Computed values

At the DFT-PBEsol level, Na3AgCl3Br [Pm-3m] shows a V/N of 22.2 Å³/atom.
According to DFT-PBEsol, K₃ScNb₂O₈ [P3̄m1] (on the lattice of K3LuNb2O8) (remark: without LO-TO splitting) has a maximum zone-center phonon frequency (no LO-TO splitting) of 877 cm-1.
At the DFT-HSE06 level, Hf₅Mg [P4/mmm] (remark: without LO-TO splitting) shows a maximum zone-center phonon frequency (no LO-TO splitting) of 234 cm-1.
At the DFT-PBEsol level, Nb₄VW₃Al₄ [P2/m] shows an E_f of -0.12 eV/atom.
At the HSE06+BSE level, LiTlCl₂ [Cmcm] shows an EB of the lowest-lying direct exciton of 0.666 eV, a first bright exciton energy EX of 4.018 eV and a refractive index n at 589 nm with electron-hole interaction of 2.196.
At the DFT-PBEsol level, PbHg2ZnS4 [I-42m] shows a Debye temperature from elastic constants of 126.8 K.
At the DFT-PBEsol level, ordered ZnS₀.₂₅Se₀.₇₅ [Cm] (-1.5% biaxial strain in the (001) plane) shows an elastic strain energy of 3.161 meV per atom and a mean in-plane stress σ∥ (positive = tensile) of -1.586 GPa.
At the DFT-HSE06 level, ordered In₀.₂Sc₀.₄Al₀.₄N [Imm2] shows a D_calc of 4.248 g/cm^3, an average nearest-neighbour interatomic distance of 1.967 Å, a lattice parameter a of 3.296 Å, a b lattice parameter of 16.48 Å, a lattice parameter c of 4.731 Å and a mean Sc–neighbor distance (4 nearest neighbors) of 2.085 Å.